{"compound": "ZrNF (zirconium nitride fluoride)", "space_group": "P2_1/m", "method": "r2SCAN", "density [g/cm3]": 5.38, "cohesive energy of the solid [eV atom⁻¹]": 6.59}